triclinic FeOF3 in P-1, #2 / r2SCAN+SOC / magnetic anisotropy energy density: 0.12 MJ/m³ / magneto-crystalline anisotropy energy E_MCA: 0.054 meV per magnetic atom
K3TlTh2Se6 in C2/m / r2SCAN+rVV10 / Th 5f electron count per atom (filled states): 0.6 / mean energy of the filled thorium 5f states measured from the valence band edge: -1.65 eV / Se 4p electron count per atom (filled states): 4.7 / mean energy of the filled selenium 4p states measured from the valence band edge: -2.08 eV
tetragonal BaDy2PdO5 in P4/mbm, #127 / r2SCAN shifted to the HSE06 gap / RI (long-wavelength limit): 2.15 / high-frequency relative permittivity: 4.61 / refractive index at 589 nm: 2.20 / birefringence in the long-wavelength limit: 0.084 / birefringence at a wavelength of 589 nm: 0.101 / Abbe number Vd: 29
triclinic PtCu7Zn4 in P-1, #2 / r2SCAN / average atomic basin volume of platinum from Bader analysis: 18.2 Å3 / average atomic basin volume of copper from Bader analysis: 11.9 Å3 / average atomic basin volume of zinc from Bader analysis: 12.1 Å3
Ca2NbIr3 in P63/mmc / r2SCAN / ρλ figure of merit along the worst transport axis: 19.1 ×10⁻¹⁶ Ω m²
Ag3Ru(NH3)6(CN)6·2H2O in P-1 / r2SCAN+rVV10 shifted to the HSE06 gap / 589 nm refractive index along an indicatrix axis inclined at 57° to b: 1.72 / refractive index at 589 nm in a direction 29° from the a axis: 1.74 / refractive index (589 nm, 36° from c): 1.80
orthorhombic SrCuScSe3 in Pnma, #62 / r2SCAN / distance to the convex hull: 6 meV/atom / cohesive energy: 4.57 eV per atom / crystallographic density Dx: 5.14 g/cc
Mn2CoZnN in P4/mmm / r2SCAN / C_abs/V of a small sphere in water (400–700 nm): 17 μm²/μm³ / C_abs/V of a small sphere in water (700–1350 nm): 6.9 μm²/μm³